InGa<sub>4</sub>Sb<sub>5</sub> (space group Imm2) was studied in HSE06, where its formation energy equals -0.2 eV per atom.
Pt<sub>11</sub>Ge<sub>6</sub> (space group Amm2) was studied in PBEsol, where its formation energy equals -0.4 eV per atom.